1. orthorhombic AuGa₂RhSr (Cmme), Pd-for-Rh substitution, 1 in 6: PBEsol (remark: doubtful) substitution energy E_sub -0.16 eV
2. tetragonal BGa₂LaRu₂ (P4/mmm), Sn-for-Ga substitution, 1 in 8: HSE06 substitution energy E_sub 0.40 eV
3. orthorhombic PbTe (Cmcm), Bi-for-Te substitution, 1 in 16: PBEsol substitution energy E_sub 1.11 eV
4. keithconnite (Pd₂₀Te₇), Cl-for-Te substitution (12-fold site), 1 in 14: PBEsol substitution energy E_sub 1.72 eV
5. orthorhombic Cd₃Se₂Te (Fdd2), P-for-Se substitution (site 2 of 3), 1 in 8: r²SCAN substitution energy E_sub 2.17 eV
6. orthorhombic BaCaCdSb₂ (Cmc2₁), Hg-for-Cd substitution, 1 in 6: r²SCAN substitution energy E_sub 0.36 eV
7. 2H delafossite AgAlO₂, Au-for-Al substitution, 1 in 8: HSE06 substitution energy E_sub 10.97 eV
8. Zr4GaPN2 (P-6m2), O substituting for N, 1 in 8: r²SCAN substitution energy E_sub -1.12 eV
9. orthorhombic BNbPt (Cmcm), P-for-B substitution, 1 in 10: PBEsol substitution energy E_sub 0.70 eV
10. BaTi2Nb2O6 (Cmmm), N substituting for O (6-fold site), 1 in 18: r²SCAN substitution energy E_sub 3.42 eV
11. monoclinic BiSb₃Se₆ (P2₁/m), Cl-for-Se substitution (site 4 of 6), 1 in 24: PBEsol (remark: doubtful) substitution energy E_sub -0.38 eV
12. thortveitite-type Ge₂O₇Sc₂, Cr-for-Ge substitution, 1 in 6: PBEsol substitution energy E_sub -0.17 eV
13. NbMo3SSe7 (P3m1), Sb substituting for S, 1 in 4: r²SCAN+rVV10 substitution energy E_sub 2.23 eV
14. tetragonal AsTa (I4₁md), Nb-for-As substitution, 1 in 18: BEEF-vdW (remark: doubtful: it includes the strain energy of another functional's geometry) substitution energy E_sub 3.50 eV
15. monoclinic InSbSe₅Sn₂ (P2₁), Tl-for-Sn substitution (2-fold site), 1 in 8: rVV10 substitution energy E_sub 0.35 eV
16. orthorhombic Ca₂O₄Sn (Pbam), In-for-Ca substitution, 1 in 8: r²SCAN substitution energy E_sub 4.97 eV
17. alpha′-Ag₃In (Pm3̄m), Ru-for-Ag substitution, 1 in 24: r²SCAN (remark: doubtful) substitution energy E_sub 1.00 eV
18. orthorhombic As₂Cs₂Ge (Ibam), Te-for-As substitution, 1 in 12: HSE06 substitution energy E_sub -0.06 eV
19. TaNbC2 (P-6m2), N substituting for C (next to 3 Nb and 2 Ta), 1 in 16: PBEsol substitution energy E_sub -1.39 eV
20. zincblende CdSe, Ti-for-Cd substitution, 1 in 16: HSE06 substitution energy E_sub -0.49 eV
21. monoclinic BCuSe₂ (C2/m), As-for-Se substitution (4-fold site), 1 in 16: HSE06 (remark: doubtful: it includes the strain energy of another functional's geometry) substitution energy E_sub 1.05 eV
22. tetragonal Mg₂ScZn (I4/mmm), Ta-for-Sc substitution, 1 in 10: r²SCAN (remark: doubtful) substitution energy E_sub 1.73 eV
23. monoclinic CdCu₂SSe₃Sn (Cm), As-for-Se substitution (site 2 of 2), 1 in 12: LDA (remark: doubtful: it includes the strain energy of another functional's geometry) substitution energy E_sub 1.05 eV
24. rhombohedral Ag₃Bi₂CsRb₂ (R3̄m), Hg-for-Ag substitution, 1 in 12: PBEsol (remark: doubtful: the k-mesh, or the interpolation on it, may be too coarse) substitution energy E_sub 0.14 eV